We ran r2SCAN meta-GGA on La3Mg4Sb5O21 [P1] and found that its volume is 13 Å³ per atom.

We ran r2SCAN meta-GGA on Al2 Ba1 O5 Pd1 [C222$_{1}$] and found that its volume is 15 Å³ per atom.